In-Ga-Zn oxide (amorphous, 2:1:3 metal atomic ratio), O atom (neighbours Zn at 2.08 Å (which has 4 O), In at 2.11 Å (4 O), In at 2.11 Å (5 O), In at 2.35 Å (6 O); 1.98 Å from the defect) at an O vacancy (charge +2; the missing O was bonded to 2 In and 2 Zn; nearest metals Zn at 2.1 Å, In at 2.3 Å, In at 2.3 Å, Zn at 2.4 Å and Zn at 3.5 Å), smeared by 1 eV, energy axis anchored to the peak position measured for ZnO | r²SCAN with half a core hole (remark: such values missed their lab check; a learned potential made the glass) | O K-edge absorption onset at a cross section of 0.25 Mb: 531.12 eV | O K-edge absorption centroid position in the 528–548 eV window: 538.47 eV | X-ray absorption peak energy Ep (O K edge, 1st of 4 peaks): 533.1 eV | energy of the 2nd of 4 peaks in the O K-edge XANES: 536.4 eV | O K-edge XANES peak position (peak 3 of 4): 539.2 eV | X-ray absorption peak energy Ep (O K edge, 4th of 4 peaks): 542.8 eV
monoclinic gallia, defect pair of a Cl-for-O substitution and a Mg-for-Ga substitution, charge +1, spin 1/2, on the O site with 3 Ga at a mean 1.91 Å and the Ga site with 6 O at a mean 2.00 Å, about C1 symmetry, nucleus: O with 3 Ga at 1.84 to 1.95 Å, 3.08 Å from the atom with the most spin | r²SCAN on HSE06 geometries | ¹⁷O NQCC: 4.22 MHz | spin density integrated over the atom's Voronoi cell: 0.037 electrons
In-Ga-Zn oxide (amorphous, 1:2:1 metal atomic ratio), In atom (bonded to 6 O; 2.79 Å from the defect) at an O vacancy holding two H (charge +2; as one H on metal and a hydroxyl; the missing O was bonded to 2 Ga and 1 Zn; nearest metals Ga at 1.6 Å, Zn at 2.7 Å, Ga at 2.8 Å, Ga at 2.8 Å and Ga at 3.1 Å) | DFT-r2SCAN (remark: such values missed their lab check, which had only other elements; a learned potential made the glass) | quadrupole coupling constant C_Q of ¹¹⁵In: -204 MHz | asymmetry ηQ of the quadrupole coupling tensor: 0.10
the aqueous equilibrium [Ge(OH)5]⁻ + C4H6O5 ⇌ [Ge(C4H4O5)(OH)3]⁻ + 2 H2O, ligand, in any protonation state: L-malate | LC-ωPBE-D3(BJ)/SMD//B3LYP-D4 with no outer waters (remark: not checked against measurements, and ωB97M-V/SMD's mean absolute error on binding constants is 9.3 log units) | log K at 25 °C: 13.0